{"compound": "Na2HgSiSe4", "space_group": "I-42m", "system": "(110) surface", "method": "r2SCAN+rVV10", "E_surf [J/m2]": 0.33}